Computed values

| Crystal | Space group | Functional | Result |
|---|---|---|---|
| O3V7 | No. 12 | DFT-r2SCAN | crystallographic density D_x 6.08 g/cm³; energy relative to the most stable decomposition products 102 meV per atom; cohesion energy 5.41 eV per atom; density of states at the Fermi energy 0.47 per eV per atom |
| BiF7Mg | No. 15 | DFT-r2SCAN | crystallographic density D_x 5.53 g/cm³; cohesion energy 3.68 eV per atom |
| Mn3O2F2 | Imma | r²SCAN+U | crystallographic density D_x 4.33 g/cm³; energy relative to the most stable decomposition products 65 meV per atom |
| BiCdClO2 | No. 11 | r²SCAN+U | crystallographic density D_x 6.79 g/cm³; energy relative to the most stable decomposition products -31 meV per atom |
| O4PaPm | No. 141 | DFT-r2SCAN | crystallographic density D_x 9.05 g/cm³ |
| AsCaRb | No. 62 | r²SCAN+rVV10 | crystallographic density D_x 3.53 g/cm³; energy relative to the most stable decomposition products 32 meV per atom; cohesion energy 3.05 eV per atom |
| Bi2HgNa4O8 | No. 2 | DFT-r2SCAN | crystallographic density D_x 6.42 g/cm³; cohesion energy 3.40 eV per atom |
| BaSnZn | No. 187 | DFT-r2SCAN | crystallographic density D_x 5.61 g/cm³; cohesion energy 2.88 eV per atom; density of states at the Fermi energy 0.29 per eV per atom |